When a nonpolar o-phase (Pbcn) Hf$_{0.5}$Zr$_{0.5}$O$_{2}$ (010) film with 6 layers of metal ions and vacuum on both sides (indexed on a 4.9 × 5.7 × 5.2 Å cell, Hf and Zr in alternate planes, with 1 H2O taken up on each face per 26 Å² cell) is calculated with r2SCAN+rVV10 (remark: not checked against measurements; it may have no barrier to the lower form; sensitive to the arrangement of H; only metastable; the k-mesh can miss a band edge), the ionization potential (IP) at the face with the higher vacuum level is 7.50 eV, the E$_{vac}$ − E$_{VBM}$ at the surface with the lower E$_{vac}$ is 7.11 eV, the electron affinity (E$_{vac}$ − E$_{C}$), higher-E$_{vac}$ face is 2.80 eV, the E$_{EA}$ on the low-vacuum-level side of the slab is 2.40 eV and the computed energy band gap (counting any surface states) is 4.7 eV.
When a nonpolar o-phase (Pbcn) HfO$_{2}$ (100) film with 6 layers of metal ions and vacuum on both sides (indexed on a 4.9 × 5.7 × 5.2 Å cell, with 1 × (O replaced by 2 F) on each face per 30 Å² cell) is calculated with r2SCAN+rVV10 (remark: not checked against measurements; the k-mesh can miss a band edge), the ionisation energy (mean of both faces) is 8.72 eV, the electron affinity averaged over both surfaces is 3.43 eV and the computed energy band gap (counting any surface states) is 5.3 eV.
When a free-standing (001) slab of polar orthorhombic (Pca21) ZrO$_{2}$ with 8 cation layers (polar axis c, with 1 × (OH⁻ added on the positive face and H⁺ added on the negative face) per 27 Å² cell) is calculated with r2SCAN+rVV10 (remark: not checked against measurements; sensitive to the arrangement of H; the k-mesh can miss a band edge), the ionization potential E$_{vac}$ − E$_{VBM}$ at the positively polarized surface is 6.57 eV, the ionization potential of the negatively polarized surface is 6.44 eV, the electron affinity E$_{vac}$ − E$_{C}$ on the side with positive bound polarization charge is 2.79 eV, the E$_{ea}$ (negatively polarised face) is 2.66 eV and the computed energy band gap (counting any surface states) is 3.8 eV.